We ran r²SCANh on Zn7PtTa16O48 in C2/m (no spin) and found that its atomic volume is 11.5 Å³ per atom. When zirconium zinc antimonide (Zr5ZnSb2) in I4/mcm, #140 is calculated with r²SCAN, the atomic volume is 21.4 Å³ per atom. We ran r²SCAN on the Na-Ta-Pd compound NaTaPd6 in Pmmn, #59 and found that its atomic volume is 15.6 Å³ per atom. We ran PBE0 on lithium copper oxide (LiCuO2) in Pnma, #62 and found that its atomic volume is 12.4 Å³ per atom.